DFT results

Crystal	Symmetry	Case	Theory	Density of electronic states g(E) within roughly 0.4 eV on either side of the Fermi level [states/eV per atom]
SnCd2SSe2	P3m1, trigonal	Ga_{Cd} (next to 6 Se), dopant: Ga, 12.5%	DFT-LDA	0.156